DFT results

* RhCuAl2 (P4/mmm), -2% (001) biaxial strain: DFT (PBE) mean density of states in a window of roughly ±0.2 eV centred on EF 0.291 states/eV per atom, Fermi velocity averaged over the Fermi surface 7.313 10⁵ m/s, energy relative to the unstrained structure 5.726 meV atom⁻¹, direction-averaged in-plane stress σip (positive for tension) -3.508 GPa